{"compound": "InGaZnO₄ (amorphous, quench rate = 270 K/ps)", "system": "In atom (bonded to 6 O at 2.12 to 2.22 Å), defect-free, quenched sample 6", "method": "r²SCAN", "remark": "such values missed their lab check, which had only other elements; a learned potential made the glass", "indium-115 quadrupolar coupling C_Q [MHz]": -106, "η (EFG)": 0.47}